Computed values

- monoclinic K3MoCl6 (potassium hexachloromolybdate(III)) in P21/c: r2SCAN+U+rVV10 magnetic moment 0.0 μB/atom
- hexagonal Ca6RuSb2 in P-62m, recoil-free γ-ray resonance absorption by ruthenium-99: r2SCAN+rVV10 isomer shift against Ru metal (Ru) -0.12 mm/s, quadrupole coupling (Ru) 0.61 mm/s, field gradient Vzz (Ru) 7.92 ×10²¹ V/m², field gradient's asymmetry (Ru) 0.00
- NbSb in P213: r²SCAN mean Bader charge (Nb) 0.78 e, mean Bader charge (Sb) -0.78 e
- tetragonal NbRh2Ir in P4/mmm: r²SCAN plasma frequency 5.73 eV, rms Fermi velocity 6.58 ×10⁵ m/s, resistivity times mean free path 10.4 ×10⁻¹⁶ Ω m², lowest plasma frequency 5.65 eV, highest plasma frequency 5.89 eV, resistivity times mean free path along best axis 9.92 ×10⁻¹⁶ Ω m²
- trigonal Rb3CeV2O8 in P-3m1: r2SCAN+U electron density of states mass 2.0 m_e, effective density of conduction states at 300 K 6.9e+19 per cm³, distance to the next conduction band of its spin 0.00 eV, distance to the conduction bottom of the other spin 0.04 eV, hole density of states mass 26 m_e, effective density of valence states at 300 K 3.4e+21 per cm³
- rhombohedral Li2FeRh3O8 in R-3m: r2SCAN+U field gradient Vzz (Li) 0.05 ×10²¹ V/m², field gradient's asymmetry (Li) 0.00, quadrupole coupling size (Li) 0.051 MHz, highest NQR line (Li) 0.026 MHz, field gradient Vzz (Fe) 0.51 ×10²¹ V/m², field gradient's asymmetry (Fe) 0.00
- tetragonal Rh3Pt5 in P4/mmm: r²SCAN nearest neighbours (Rh–Pt) 2.74 Å
- triclinic C30H22Cl6N6Pd in P-1: r2SCAN+rVV10 hole mass (at 7° from c) 4.9 m_e, hole mass (at 7° from the normal to the ac plane) 13 m_e, hole mass (at 9° from a) 17 m_e